| compound | system | method | remark | result |
|---|---|---|---|---|
| aqueous reaction in which HCl breaks the Sn-O bond of the Sn(OH)$_{3}$-OSn(OH)$_{2}$CH$_{3}$ cluster (a model for a tin-oxo metal oxide resist) | pathway with the new ligand coordinating to the metal first, 3 additional explicit waters, preformed etchant complex at 1 mol/L | PBE0-D3(BJ)/SMD//B3LYP-D4 | this method missed its lab check; includes the metal's uptake of water; the metal may hold too few waters; forms with a further bridge, which can be much lower, were left out | G$_{rel}$ of the reactant complex (RC) at 25 °C, with the infinitely separated reactants set to zero -58.1 kJ/mol; ΔG of TS1 for Sn-Cl bond formation at 25 °C with respect to the separate reactants -23.6 kJ/mol |
| wet-etch step in which aqueous OH⁻ breaks the Ge-O bond of the SiGe oxide model Ge(OH)$_{3}$-OSiH$_{3}$ | with 2 extra explicit water molecules and 1 M etchant, via an associative route | ωB97M-V/C-PCM//B3LYP-D4 | this method missed its lab check | G$_{rel}$ of the reactant complex (RC) at 25 °C, with the infinitely separated reactants set to zero -27.4 kJ/mol; activation free energy ΔG‡ from the isolated reactants to TS1 at 25 °C (H transfer with formation of the Ge-O bond) -4.3 kJ/mol; ΔG(INT) vs. separated reactants (adduct, 25 °C) -52.9 kJ/mol; relative free energy of TS2 at 25 °C (Ge-O cleavage, separated reactants taken as zero) -23.8 kJ/mol; Gibbs free energy change from the separated reactants to the product complex at 25 °C -42.7 kJ/mol |
| the aqueous oxidation of the Ge-Si bond of Ge(OH)3-SiH3 (a cluster model of SiGe) by ClO⁻ | 3 further explicit waters, etchant at 1 mol/L, multistep oxidation | r2SCAN-D4/SMD//B3LYP-D4 | this method missed its lab check | G$_{rel}$ of the reactant complex (RC) at 25 °C, with the infinitely separated reactants set to zero 17.2 kJ/mol; ΔG of TS1 for Si-O bond formation at 25 °C with respect to the separate reactants 23.9 kJ/mol; free energy of the intermediate before bond cleavage with respect to the isolated reactants at 25 °C 9.8 kJ/mol; Gibbs energy of the second transition state relative to the separated reactants (Ge-O forms, Ge-Si breaks and O-Cl breaks, 25 °C) 28.3 kJ/mol; Gibbs free energy change from the separated reactants to the product complex at 25 °C -413.9 kJ/mol |
| Si-Br scission by HF$_{2}$⁻ (aq., Si(SiH$_{3}$)$_{3}$-Br cluster for post-halogen-etch Si) | with 1 more explicit water and 1 M etchant, adduct-forming associative path | PBE0-D3(BJ)/SMD//B3LYP-D4 | this method missed its lab check; with so few waters the separated reactants lie too high, so the etchant seems too reactive | G$_{rel}$ of the reactant complex (RC) at 25 °C, with the infinitely separated reactants set to zero 36.3 kJ/mol; ΔG(INT) vs. separated reactants (adduct, 25 °C) 0.3 kJ/mol; Gibbs free energy change from the separated reactants to the product complex at 25 °C -21.6 kJ/mol |
| GeH$_{2}$(SiH$_{3}$)-SiH$_{3}$ + H$_{2}$O$_{2}$ reaction in water (Ge–Si bond oxidation, cluster model of SiGe) | single-step oxidation, etchant concentration 1 mol L⁻¹, no added explicit H2O | DLPNO-CCSD(T)/CBS//B3LYP-D4 plus ωB97M-V/SMD solvation | this method missed its lab check | G$_{rel}$ of the reactant complex (RC) at 25 °C, with the infinitely separated reactants set to zero 27.6 kJ/mol; ΔG‡ relative to separated reactants (Ge-O and Si-O forming, Ge-Si and O-O breaking, 25 °C) 168.4 kJ/mol; Gibbs free energy change from the separated reactants to the product complex at 25 °C -415.8 kJ/mol |
| the aqueous cleavage of the Si-Si bond of Si(SiH3)(OH)2-SiH3 (a cluster model of silicon) by HF2⁻ | 4 further explicit waters, etchant at 1 mol/L, associative path | PBE0-D3(BJ)/SMD//B3LYP-D4 | this method missed its lab check | G$_{rel}$ of the reactant complex (RC) at 25 °C, with the infinitely separated reactants set to zero 3.9 kJ/mol; activation free energy ΔG‡ from the isolated reactants to TS1 at 25 °C (H transfer with formation of the Si-F bond) 44.6 kJ/mol; G$_{rel}$ of the 1st intermediate (adduct, T = 25 °C, referenced to separated reactants) 30.3 kJ/mol; ΔG‡ of TS2 (2 H transfers) measured from the separated reactants at 25 °C 39.7 kJ/mol; ΔG(separated reactants → adduct Int2) at 25 °C 35.4 kJ/mol; Gibbs energy of the third transition state relative to the separated reactants, Si-Si breaks, 25 °C 48.3 kJ/mol |
| reaction of H$_{3}$O⁺(aq) with the low-k SiOCH model cluster Si(OH)$_{3}$-CH$_{3}$ that hydrolyzes the Si–C bond | 4 additional explicit water molecules, 1 M etchant, dissociative pathway | r2SCAN-D4/SMD//B3LYP-D4 | this method missed its lab check; probably too high, as the hydronium must stay beside the bond | G$_{rel}$ of the reactant complex (RC) at 25 °C, with the infinitely separated reactants set to zero 15.4 kJ/mol; Gibbs energy of the first intermediate relative to the separated reactants (with the bond broken and nothing in its place, 25 °C) 110.0 kJ/mol; ΔG of IM2 relative to isolated reactants at 25 °C (bond broken, vacated site empty) 117.6 kJ/mol; Gibbs free energy change from the separated reactants to the product complex at 25 °C -70.3 kJ/mol |
| HF-induced Ge-H bond rupture in the GeH(SiH$_{3}$)$_{2}$-H cluster of SiGe, with H$_{3}$O⁺, in water | 1 M pre-complexed etchant, +3 explicit H2O, direct reaction, no adduct formed | ωB97M-V/C-PCM//B3LYP-D4 | this method missed its lab check | G$_{rel}$ of the reactant complex (RC) at 25 °C, with the infinitely separated reactants set to zero 48.8 kJ/mol; free energy change at 25 °C from the separate reactants to the transition state for Ge-F bond making, Ge-H bond breaking and 3 H transfers 143.9 kJ/mol; Gibbs free energy change from the separated reactants to the product complex at 25 °C 21.8 kJ/mol |
| aqueous cleavage of the Si-H bond of Si-H on the dimer of a nine-atom cage cut from Si(100) and capped with H (a cluster model of silicon) by F⁻ with NH4⁺ | associative reaction path, 1 M etchant as a preformed complex, 3 added explicit waters | r2SCAN-D4/SMD//B3LYP-D4 | this method missed its lab check | G$_{rel}$ of the reactant complex (RC) at 25 °C, with the infinitely separated reactants set to zero 28.1 kJ/mol; ΔG of TS1 for Si-F bond formation at 25 °C with respect to the separate reactants 72.0 kJ/mol; ΔG(INT) vs. separated reactants (adduct, 25 °C) 61.6 kJ/mol; ΔG(separated reactants → TS2) for Si–H bond cleavage with transfer of H at 25 °C 111.5 kJ/mol; Gibbs free energy change from the separated reactants to the product complex at 25 °C -7.7 kJ/mol |
| the aqueous cleavage of the Ga-O bond of GaCl2(H2O)-OGa(OH)2(H2O) (a cluster model of Ga2O3) by water | 3 further explicit waters, in pure water, hydrolysis | ωB97M-V/C-PCM//B3LYP-D4 | this method missed its lab check; includes the metal's uptake of water; the metal may hold too few waters; forms with a further bridge, which can be much lower, were left out | G$_{rel}$ of the reactant complex (RC) at 25 °C, with the infinitely separated reactants set to zero -13.8 kJ/mol; Gibbs free energy of activation for Ga–O bond cleavage at 25 °C relative to the separated reactants 10.3 kJ/mol; Gibbs free energy change from the separated reactants to the product complex at 25 °C -1.0 kJ/mol |
| aqueous cleavage of the Ge-O bond of Ge(GeH3)3-OGeH3 (a cluster model of germanium's native oxide) by F⁻ | with 3 extra explicit water molecules and 1 M etchant, via an associative route | LC-ωPBE-D3(BJ)/SMD//B3LYP-D4 | this method missed its lab check | G$_{rel}$ of the reactant complex (RC) at 25 °C, with the infinitely separated reactants set to zero 32.8 kJ/mol; ΔG(INT) vs. separated reactants (adduct, 25 °C) 44.3 kJ/mol; Gibbs free energy change from the separated reactants to the product complex at 25 °C 57.0 kJ/mol |
| the aqueous cleavage of the Si-O bond of Si(C6H5)(OH)2-OSiH3 (a cluster model of a low-k film or a silane's monolayer) by acid hydrolysis with H3O⁺ | 3 further explicit waters, etchant at 1 mol/L, associative path | r2SCAN-D4/SMD//B3LYP-D4 | this method missed its lab check; probably too high, as the hydronium must stay beside the bond | G$_{rel}$ of the reactant complex (RC) at 25 °C, with the infinitely separated reactants set to zero 23.8 kJ/mol; activation free energy ΔG‡ from the isolated reactants to TS1 at 25 °C (H transfer with formation of the Si-O bond) 77.0 kJ/mol; ΔG(INT) vs. separated reactants (adduct, 25 °C) 76.5 kJ/mol; Gibbs free energy of TS2 (Si–O bond cleavage with H transfer) relative to the separated reactants at 25 °C 74.0 kJ/mol; Gibbs free energy change from the separated reactants to the product complex at 25 °C 43.8 kJ/mol |
| aqueous cleavage of the Si-O bond of Si(CH$_{3}$)$_{2}$-O in the ring Si(CH$_{3}$)$_{2}$O(SiH$_{2}$O) (a cluster model of a low-k organosilicate) by HF | with 3 extra explicit water molecules and 1 M etchant, via an associative route | DLPNO-CCSD(T)/CBS//B3LYP-D4 plus ωB97M-V/SMD solvation | this method missed its lab check | G$_{rel}$ of the reactant complex (RC) at 25 °C, with the infinitely separated reactants set to zero 27.0 kJ/mol; Gibbs free energy change from the separated reactants to the product complex at 25 °C -93.9 kJ/mol |
| cleavage of the Sc–N bond by H$_{3}$PO$_{4}$ in water for the ScCl$_{2}$(H$_{2}$O)-NHSc(OH)$_{2}$(H$_{2}$O) cluster model of ScN | 3 extra explicit H2O, [etchant] = 1 M, incoming ligand coordinates to the metal first | ωB97M-V/C-PCM//B3LYP-D4 | this method missed its lab check; includes the metal's uptake of water; the metal may hold too few waters; forms with a further bridge, which can be much lower, were left out | G$_{rel}$ of the reactant complex (RC) at 25 °C, with the infinitely separated reactants set to zero -139.0 kJ/mol; ΔG of TS1 for Sc-O bond formation at 25 °C with respect to the separate reactants -118.0 kJ/mol; Gibbs energy with respect to the infinitely separated reactants of the intermediate with the bond intact and a new group other than water coordinated to the metal at 25 °C -184.5 kJ/mol; Gibbs free energy change from the separated reactants to the product complex at 25 °C -226.6 kJ/mol |
| aqueous cleavage of the Si-O bond of Si(CH3)2-O in the ring Si(CH3)2O(SiH2O) (a cluster model of a low-k organosilicate) by water | model with 3 extra explicit waters, reacting associatively in pure water | ωB97M-V/SMD//B3LYP-D4 | this method missed its lab check | G$_{rel}$ of the reactant complex (RC) at 25 °C, with the infinitely separated reactants set to zero 24.3 kJ/mol; ΔG of TS1 for Si-O bond formation at 25 °C with respect to the separate reactants 30.4 kJ/mol; ΔG(INT) vs. separated reactants (adduct, 25 °C) 27.7 kJ/mol; relative free energy of TS2 at 25 °C (Si-O cleavage, separated reactants taken as zero) 52.9 kJ/mol; Gibbs free energy change from the separated reactants to the product complex at 25 °C -79.4 kJ/mol |
| breaking of the Si-O bond in a cluster model of SiO$_{2}$, Si(OH)$_{2}$F-OSiH$_{3}$, on reaction with F⁻ in the aqueous phase | with 4 extra explicit water molecules and 1 M etchant, via an associative route | ωB97M-V/C-PCM//B3LYP-D4 | this method missed its lab check | G$_{rel}$ of the reactant complex (RC) at 25 °C, with the infinitely separated reactants set to zero -4.0 kJ/mol; ΔG of TS1 for Si-F bond formation at 25 °C with respect to the separate reactants 15.4 kJ/mol; ΔG(INT) vs. separated reactants (adduct, 25 °C) -7.3 kJ/mol; relative free energy of TS2 at 25 °C (Si-O cleavage, separated reactants taken as zero) 50.9 kJ/mol; Gibbs free energy change from the separated reactants to the product complex at 25 °C 18.9 kJ/mol |
| Si(GeH$_{3}$)$_{3}$-H + H$_{2}$O$_{2}$ + HCl in water, oxidation at the Si-H bond (cluster model of SiGe) | 3 extra explicit H2O, preassociated etchant at 1 mol/L, concerted oxidation | LC-ωPBE-D3(BJ)/SMD//B3LYP-D4 | this method missed its lab check | G$_{rel}$ of the reactant complex (RC) at 25 °C, with the infinitely separated reactants set to zero 21.8 kJ/mol; ΔG‡ (separated-reactant reference), Si-O and H-O formation with Si-H and O-O rupture and H transfer, 25 °C 158.0 kJ/mol; Gibbs free energy change from the separated reactants to the product complex at 25 °C -397.0 kJ/mol |
| aqueous-phase reaction of OH⁻/N(CH$_{3}$)$_{4}$⁺ with the low-k OSG model cluster Si(CH$_{3}$)$_{2}$(OH)–OSi(OH)$_{3}$ that breaks the Si–O bond | associative reaction path, 1 M etchant as a preformed complex, 3 added explicit waters | ωB97M-V/SMD//B3LYP-D4 | this method missed its lab check | G$_{rel}$ of the reactant complex (RC) at 25 °C, with the infinitely separated reactants set to zero -35.3 kJ/mol; activation free energy ΔG‡ from the isolated reactants to TS1 at 25 °C (H transfer with formation of the Si-O bond) 42.7 kJ/mol; ΔG(INT) vs. separated reactants (adduct, 25 °C) 30.2 kJ/mol; relative free energy of TS2 at 25 °C (Si-O cleavage, separated reactants taken as zero) 47.1 kJ/mol; Gibbs free energy change from the separated reactants to the product complex at 25 °C -13.4 kJ/mol |
| the aqueous cleavage of the Si-O bond of Si(NH2)2(OH)-OSiH3 (a cluster model of silicon oxynitride) by HF2⁻ with NH4⁺ | 3 further explicit waters, etchant at 1 mol/L, its parts already together, associative path | LC-ωPBE-D3(BJ)/SMD//B3LYP-D4 | this method missed its lab check | G$_{rel}$ of the reactant complex (RC) at 25 °C, with the infinitely separated reactants set to zero 7.2 kJ/mol; ΔG of TS1 for Si-F bond formation at 25 °C with respect to the separate reactants 34.7 kJ/mol; G$_{rel}$ of the 1st intermediate (adduct, T = 25 °C, referenced to separated reactants) -28.4 kJ/mol; relative Gibbs energy of TS2 (hydrogen transfer, 25 °C, separated reactants as zero) 5.5 kJ/mol; ΔG(separated reactants → adduct Int2) at 25 °C -30.9 kJ/mol; Gibbs free energy of TS3 (Si-F bond formation) relative to the separated reactants at 25 °C -10.3 kJ/mol |
| Hf–N bond scission by H$_{3}$PO$_{4}$(aq) in the HfF$_{3}$-NHHf(OH)$_{3}$ cluster model of an oxidized Hf nitride surface | 3 extra explicit H2O, [etchant] = 1 M, incoming ligand coordinates to the metal first | ωB97M-V/C-PCM//B3LYP-D4 | this method missed its lab check; includes the metal's uptake of water; the metal may hold too few waters; forms with a further bridge, which can be much lower, were left out | G$_{rel}$ of the reactant complex (RC) at 25 °C, with the infinitely separated reactants set to zero -211.8 kJ/mol; ΔG of TS1 for Hf-O bond formation at 25 °C with respect to the separate reactants -200.7 kJ/mol; Gibbs energy with respect to the infinitely separated reactants of the intermediate with the bond intact and a new group other than water coordinated to the metal at 25 °C -268.3 kJ/mol; relative free energy of TS2 at 25 °C (Hf-N cleavage, separated reactants taken as zero) -214.3 kJ/mol; Gibbs free energy change from the separated reactants to the product complex at 25 °C -316.6 kJ/mol |
| H$_{2}$F$_{3}$⁻ attack on Si(OH)$_{2}$F-OH in aqueous solution with Si–O bond cleavage | with 3 extra explicit water molecules and 1 M etchant, via an associative route | PBE0-D3(BJ)/SMD//B3LYP-D4 | this method missed its lab check | G$_{rel}$ of the reactant complex (RC) at 25 °C, with the infinitely separated reactants set to zero -4.3 kJ/mol; ΔG of TS1 for Si-F bond formation at 25 °C with respect to the separate reactants 34.6 kJ/mol; G$_{rel}$ of the 1st intermediate (adduct, T = 25 °C, referenced to separated reactants) 4.0 kJ/mol; ΔG‡ of TS2 (3 H transfers) measured from the separated reactants at 25 °C 19.0 kJ/mol; ΔG(separated reactants → adduct Int2) at 25 °C 12.5 kJ/mol; free energy at 25 °C of the third activated complex (cleavage of the Si-O bond) with the separated reactants taken as zero 23.3 kJ/mol |
| NH$_{3}$-promoted aqueous-phase hydrolysis of the Si-N linkage in the Si(CH$_{3}$)(NH$_{2}$)$_{2}$-NHSiH$_{3}$ cluster representing SiCN | with 3 extra explicit water molecules and 1 M etchant, via an associative route | LC-ωPBE-D3(BJ)/SMD//B3LYP-D4 | this method missed its lab check | G$_{rel}$ of the reactant complex (RC) at 25 °C, with the infinitely separated reactants set to zero 16.6 kJ/mol; G$_{rel}$ of the 1st intermediate (adduct, T = 25 °C, referenced to separated reactants) 77.0 kJ/mol; ΔG(separated reactants → adduct Int2) at 25 °C 6.8 kJ/mol; Gibbs free energy of the third intermediate (adduct) relative to the separated reactants at 25 °C 44.2 kJ/mol; free energy of the adduct INT4 relative to the isolated reactants at 25 °C 24.7 kJ/mol; Gibbs free energy change from the separated reactants to the product complex at 25 °C -25.6 kJ/mol |
| hydrolysis of the Si-H bond of SiH$_{2}$(GeH$_{3}$)-H (a cluster model of SiGe) by water assisted by H$_{3}$PO$_{4}$ in aqueous solution | 3 additional explicit water molecules, 1 M etchant, direct pathway without adduct formation | LC-ωPBE-D3(BJ)/SMD//B3LYP-D4 | this method missed its lab check | G$_{rel}$ of the reactant complex (RC) at 25 °C, with the infinitely separated reactants set to zero 24.0 kJ/mol; free energy change at 25 °C from the separate reactants to the transition state for Si-O bond making, Si-H bond breaking and 4 H transfers 132.8 kJ/mol; Gibbs free energy change from the separated reactants to the product complex at 25 °C -23.8 kJ/mol |
| Al(OH)$_{2}$(H$_{2}$O)-NH$_{2}$ + Br$_{2}$ reaction in water (Al–N bond oxidation, cluster model of AlN) | stepwise oxidation mechanism, 3 additional explicit waters, etchant concentration 1 mol/L | PBE0-D3(BJ)/SMD//B3LYP-D4 | this method missed its lab check; includes the metal's uptake of water; the metal may hold too few waters | G$_{rel}$ of the reactant complex (RC) at 25 °C, with the infinitely separated reactants set to zero 21.6 kJ/mol; ΔG of TS1 for N-Br bond formation at 25 °C with respect to the separate reactants 91.7 kJ/mol; free energy of the first intermediate with respect to the isolated reactants, bond intact and no new non-aqua group on the metal, 25 °C 21.2 kJ/mol; free energy of the second intermediate with respect to the isolated reactants (bond unbroken, oxidant already split, no added non-aqua ligand on the metal), 25 °C 12.4 kJ/mol; Gibbs free energy change from the separated reactants to the product complex at 25 °C 0.5 kJ/mol |
| the aqueous cleavage of the Si-N bond of Si(OH)3-NHSiH3 (a cluster model of silicon nitride) by OH⁻ | 1 further explicit water, etchant at 1 mol/L, associative path | DLPNO-CCSD(T)/CBS//B3LYP-D4 plus ωB97M-V/SMD solvation | this method missed its lab check; with so few waters the separated reactants lie too high, so the etchant seems too reactive | G$_{rel}$ of the reactant complex (RC) at 25 °C, with the infinitely separated reactants set to zero -25.9 kJ/mol; activation free energy ΔG‡ from the isolated reactants to TS1 at 25 °C (H transfer with formation of the Si-O bond) 28.6 kJ/mol; G$_{rel}$ of the 1st intermediate (adduct, T = 25 °C, referenced to separated reactants) -14.9 kJ/mol; relative Gibbs energy of TS2 (hydrogen transfer, 25 °C, separated reactants as zero) 28.7 kJ/mol; ΔG(separated reactants → adduct Int2) at 25 °C 26.7 kJ/mol; Gibbs free energy change from the separated reactants to the product complex at 25 °C -51.0 kJ/mol |
| the aqueous cleavage of the In-As bond of In(OH)2(H2O)-AsH2 (a cluster model of InAs) by HF | no further explicit waters, etchant at 1 mol/L, a path on which the metal first binds the new group | PBE0-D3(BJ)/SMD//B3LYP-D4 | this method missed its lab check; includes the metal's uptake of water; the metal may hold too few waters | G$_{rel}$ of the reactant complex (RC) at 25 °C, with the infinitely separated reactants set to zero -34.1 kJ/mol; relative Gibbs energy of transition state 1 with respect to the separated reactants, 2 H transfers, at 25 °C 56.4 kJ/mol; free energy of the first intermediate with respect to the isolated reactants, bond intact and no new non-aqua group on the metal, 25 °C 22.2 kJ/mol; Gibbs free energy of TS2 (In–F bond formation with H transfer) relative to the separated reactants at 25 °C 49.9 kJ/mol; Gibbs free energy of the second intermediate (bond intact, new non-water ligand on the metal) relative to the separated reactants at 25 °C 14.9 kJ/mol; Gibbs free energy change from the separated reactants to the product complex at 25 °C 28.8 kJ/mol |
| the aqueous cleavage of the Si-O bond of Si(CH3)2(OH)-OSiH3 (a cluster model of a low-k organosilicate) by HF2⁻ with NH4⁺ | 3 further explicit waters, etchant at 1 mol/L, its parts already together, associative path | r2SCAN-D4/SMD//B3LYP-D4 | this method missed its lab check | G$_{rel}$ of the reactant complex (RC) at 25 °C, with the infinitely separated reactants set to zero 19.0 kJ/mol; ΔG of TS1 for Si-F bond formation at 25 °C with respect to the separate reactants 69.8 kJ/mol; ΔG(INT) vs. separated reactants (adduct, 25 °C) 59.6 kJ/mol; Gibbs free energy change from the separated reactants to the product complex at 25 °C 16.3 kJ/mol |
| H$_{3}$O⁺-assisted hydrolysis of In(OH)F(H$_{2}$O)–OIn(OH)$_{2}$(H$_{2}$O) (a cluster mimicking In$_{2}$O$_{3}$) at the In–O bond in water | 3 additional explicit water molecules, 1 M etchant, hydrolysis | ωB97M-V/SMD//B3LYP-D4 | this method missed its lab check; includes the metal's uptake of water; the metal may hold too few waters; forms with a further bridge, which can be much lower, were left out | G$_{rel}$ of the reactant complex (RC) at 25 °C, with the infinitely separated reactants set to zero -97.7 kJ/mol; Gibbs free energy of activation for In–O bond cleavage at 25 °C relative to the separated reactants -55.3 kJ/mol; Gibbs free energy change from the separated reactants to the product complex at 25 °C -72.2 kJ/mol |
| aqueous oxidation of the Si-Si bond of Si(NH2)3-SiH3 (a cluster model of silicon-rich nitride) by peracetic acid | stepwise oxidation mechanism, 3 additional explicit waters, etchant concentration 1 mol/L | r2SCAN-D4/SMD//B3LYP-D4 | this method missed its lab check | G$_{rel}$ of the reactant complex (RC) at 25 °C, with the infinitely separated reactants set to zero 8.3 kJ/mol; ΔG of TS1 for Si-O bond formation at 25 °C with respect to the separate reactants 31.3 kJ/mol; ΔG(INT) vs. separated reactants (adduct, 25 °C) -31.7 kJ/mol; ΔG of the second saddle point relative to separated reactants, 2 new Si-O bonds, Si-Si and O-O bond rupture, 25 °C -35.4 kJ/mol; Gibbs free energy change from the separated reactants to the product complex at 25 °C -597.6 kJ/mol |
| B–N bond breaking in the BN model cluster B(NH$_{2}$)$_{2}$–NHB(NH$_{2}$)$_{2}$ by H$_{3}$O⁺ acid hydrolysis in water | with 3 extra explicit water molecules and 1 M etchant, via an associative route | ωB97M-V/SMD//B3LYP-D4 | this method missed its lab check | G$_{rel}$ of the reactant complex (RC) at 25 °C, with the infinitely separated reactants set to zero -6.1 kJ/mol; ΔG of TS1 for B-O bond formation at 25 °C with respect to the separate reactants 22.3 kJ/mol; G$_{rel}$ of the 1st intermediate (adduct, T = 25 °C, referenced to separated reactants) 11.2 kJ/mol; relative Gibbs energy of TS2 (hydrogen transfer, 25 °C, separated reactants as zero) 15.3 kJ/mol; ΔG(separated reactants → adduct Int2) at 25 °C -22.9 kJ/mol; free energy of the third activated complex (H transfer) relative to the sum of the individual reactant free energies at 25 °C -17.4 kJ/mol |
| the aqueous cleavage of the Si-O bond of Si(NH2)(OH)2-OSiH3 (a cluster model of silicon oxynitride) by OH⁻ with N(CH3)4⁺ | 3 further explicit waters, etchant at 1 mol/L, its parts already together, associative path | r2SCAN-D4/SMD//B3LYP-D4 | this method missed its lab check | G$_{rel}$ of the reactant complex (RC) at 25 °C, with the infinitely separated reactants set to zero -19.6 kJ/mol; ΔG of TS1 for Si-O bond formation at 25 °C with respect to the separate reactants 34.7 kJ/mol; G$_{rel}$ of the 1st intermediate (adduct, T = 25 °C, referenced to separated reactants) 2.7 kJ/mol; relative Gibbs energy of TS2 (hydrogen transfer, 25 °C, separated reactants as zero) 8.1 kJ/mol; ΔG(separated reactants → adduct Int2) at 25 °C -9.5 kJ/mol; Gibbs free energy of the third intermediate (adduct) relative to the separated reactants at 25 °C -17.2 kJ/mol |
| the aqueous cleavage of the Ge-Ge bond of Ge(GeH3)(OH)2-GeH3 (a cluster model of germanium) by OH⁻ | 6 further explicit waters, etchant at 1 mol/L, associative path | ωB97M-V/C-PCM//B3LYP-D4 | this method missed its lab check | G$_{rel}$ of the reactant complex (RC) at 25 °C, with the infinitely separated reactants set to zero -5.8 kJ/mol; activation free energy ΔG‡ from the isolated reactants to TS1 at 25 °C (H transfer with formation of the Ge-O bond) 28.7 kJ/mol; G$_{rel}$ of the 1st intermediate (adduct, T = 25 °C, referenced to separated reactants) 19.7 kJ/mol; ΔG(TS2, Ge–Ge cleavage) vs. separated reactants at 25 °C 39.1 kJ/mol; ΔG(IM2) relative to isolated reactants (bond cleaved, new group on central atom, T = 25 °C) 35.4 kJ/mol; free energy of the third activated complex (H transfer) relative to the sum of the individual reactant free energies at 25 °C 53.6 kJ/mol |